- Sc<sub>4</sub>SiTe<sub>3</sub> in I4/mmm, (1 0 0) surface plane, d<sub>slab</sub> = 14.2 Å: DFT (PBEsol) density of states within about 0.2 eV of the Fermi energy 0.548 states/eV per atom
- PdNiGeSi in Pmn2<sub>1</sub>: DFT (PBEsol) density of states within about 0.2 eV of the Fermi energy 0.273 states/eV per atom